Computed values

Compound, System, Theory, Remark, Mean length of the stretching bonds [Å]
clean Si(001)-(2×1) surface, "band of the Si-Cl stretch of Cl bonded to Si (one mode per cell) at the reacting site after the step SiH3Cl(g) → SiH2Cl* + H* (at the two atoms of one dimer (bare Si and bare Si)), 2.4 nm² supercell", PBEsol, the product may have lower forms, 2.079
amorphous SiO₂ with 4.1 OH/nm², "band of the symmetric C-H stretch of CH3 bonded to N (2 modes per cell) at the reacting site after the step O-H* + SiMe3(NMe2) → O-SiMe2(NMe2)* + CH4, 1.5 nm² supercell", rev-vdW-DF2, "one small patch, and a learned potential made the glass; the product may have lower forms", 1.106